Calculated properties

Formula; Symmetry; Theory; Barrier to splitting gaseous H2 in PBE [eV]; Barrier to splitting adsorbed H2 in PBE [eV]; Transition-state energy for splitting H2 in PBE [eV]; Adsorption energy of whole H2 in PBE [eV]; Energy of H2's fragments side by side in PBE [eV]
Ti2WC3(1 3 1) surface; C2/m; DFT-PBE; 0.60; 0.71; 0.60; -0.12; 0.58